First-principles data

Mn at the Σ3 (112)[1-10] symmetric tilt grain boundary in bcc Mo (substituting for Mo 1.4 Å from the boundary plane, one solute atom per 0.73 nm²) was studied in r2SCAN (remark: this method missed its lab check), where its segregation energy from a substitutional site in bulk Mo (negative if bound) equals -0.08 eV.